| Crystal | System | Theory | Remark | Result |
|---|---|---|---|---|
| F-adsorbed AlN(101̄0) (θ = 13.0 F/nm², initially adsorbate-free surface) | surface unit cell of 0.93 nm² | r²SCAN+rVV10 | a rebuilt layer, which a real surface needn't reach; not fully relaxed | mean Bader charge (added F bonded to 2 Al) -0.91 e; mean F-Al bond length (added F bonded to 2 Al) 1.811 Å |
| clean W(110) surface after uptake of 14.2 H atoms/nm² | surface unit cell of 0.85 nm² | r²SCAN+rVV10 | - | mean Bader charge (added H bonded to 3 W) -0.47 e; mean H-W bond length (added H bonded to 3 W) 1.991 Å |
| HCl/SiO₂(0001) (α-quartz, 0.7 molecules nm⁻² adsorbed on the clean siloxane-bridged surface) | surface unit cell of 1.44 nm² | r²SCAN+rVV10 | a rebuilt layer, which a real surface needn't reach | mean Bader charge (added Cl bonded to 1 Si) -0.78 e; mean Cl-Si bond length (added Cl bonded to 1 Si) 2.010 Å |
| clean Pt(111) surface after uptake of 3.7 H atoms/nm² | surface unit cell of 0.80 nm² | r²SCAN+rVV10 | r2SCAN+rVV10's magnetism here may be an artefact | mean Bader charge (added H bonded to 1 Pt) 0.04 e; mean H-Pt bond length (added H bonded to 1 Pt) 1.542 Å |